Calculations on Na3Cr2ZrTe6 [C2/m] with r²SCAN+rVV10 yield a nearest-neighbour Cr–Te distance of 2.82 Å, a nearest-neighbour Zr–Te distance of 2.91 Å and a nearest-neighbour Na–Te distance of 3.13 Å.

With r²SCAN+rVV10, we obtain for H2O5Si2 [C2] a nearest-neighbour H–O distance of 0.99 Å and a nearest-neighbour Si–O distance of 1.61 Å.